{"compound": "monoclinic K₃NaAu₂As₂", "space_group": "#6", "method": "DFT (LDA)", "remark": "doubtful: it includes the strain energy of another functional's geometry", "E_f [eV per atom]": -0.48}
{"compound": "tetragonal Ca₃La₅", "space_group": "#123", "method": "DFT (r2SCAN)", "electronic density of states near the Fermi level (within about 0.4 eV) [states/eV per atom]": 1.406}
{"compound": "tetragonal MgYSn₂", "space_group": "#123", "system": "Ca-on-Mg substitution (Ca_{Mg}), site fraction 1/8", "method": "SevenNet-0 (machine-learned potential)", "substitution energy [eV]": -0.77}
{"compound": "scheelite lithium yttrium tetrafluoride", "system": "neutral antisite Li on the Y sublattice (Li_{Y}), cell size N_atoms = 24", "method": "DFT (r2SCAN)", "net spin magnetic moment per cell [μB]": 2, "largest local magnetic moment (spin contribution) [μB]": 0.524}
{"compound": "(101)-oriented tetragonal La₂Sb surface", "space_group": "#129", "system": "4.1 Å thick", "method": "DFT (LDA)", "vacuum work function [eV]": 2.92}
{"compound": "(110)-oriented cubic MgFeIr₂ surface", "space_group": "#225", "system": "6.4 Å thick", "method": "DFT (r2SCAN)", "remark": "doubtful", "vacuum work function [eV]": 4.52}
{"compound": "orthorhombic BeMgGe₂N₄", "space_group": "#40", "method": "DFT (r2SCAN)", "calculated E_gap [eV]": 2.20}
{"compound": "hexagonal cesium trichlorovanadate(II)", "system": "(112̄0) surface, 7.2 Å thick", "method": "r²SCAN+rVV10", "remark": "not the ground state", "conduction band minimum below the vacuum level [eV]": 1.88}
{"compound": "trigonal Nb₆FeSn₂", "space_group": "#157", "system": "Cd-on-Sn substitution (Cd_{Sn}), site fraction 1/6", "method": "optB88-vdW", "remark": "doubtful: it includes the strain energy of another functional's geometry", "substitution energy [eV]": 1.00}
{"compound": "(112̄0)-oriented rhombohedral V₂RhC surface", "space_group": "#160", "system": "7.1 Å thick", "method": "DFT (r2SCAN)", "average nearest-neighbour interatomic distance [angstrom]": 2.095, "slab thickness between the outermost nuclei [angstrom]": 5.872, "minimum distance between any two atoms [angstrom]": 1.942}
{"compound": "Ti3Ge", "space_group": "Cmcm", "system": "(001) surface, 9.1 Å film", "method": "DFT (PBEsol)", "specific surface energy [J m-2]": 2.04}
{"compound": "(101̄0)-oriented hexagonal MnCoGe surface", "space_group": "#189", "system": "10.5 Å thick", "method": "DFT (r2SCAN)", "specific surface energy [J m-2]": 1.63}
{"compound": "monoclinic CdHg₆SeTeS₅", "space_group": "#8", "method": "hybrid DFT (HSE06)", "calculated E_gap [eV]": 0.00}
{"compound": "monoclinic RbVP₂S₇", "space_group": "#5", "method": "hybrid DFT (HSE06)", "calculated max. energy gap near EF [eV]": 2.333, "calculated ε(lowest unoccupied) − ε(highest occupied) [eV]": 2.333, "largest local magnetic moment (spin contribution) [μB]": 1.842}
{"compound": "(112̄0)-oriented hexagonal Ti₄AuGaC₂ surface", "space_group": "#187", "system": "7.6 Å thick", "method": "DFT (r2SCAN)", "specific surface energy [J m-2]": 2.27}
{"compound": "hexagonal Zr₆CuAs₂", "space_group": "#189", "method": "PET-OMAD-S (machine-learned potential)", "E_f [eV per atom]": -0.72}